Q: What does PBE give for the (001) surface plane of AgAl (I41/amd) (film 10.5 angstroms in thickness)?
A: The work function is 4.49 eV.

Task: estimate the PBEsol result for the (110) surface plane of half-Heusler TiFeSb (film 4.2 angstroms in thickness).
Answer: work function 4.12 eV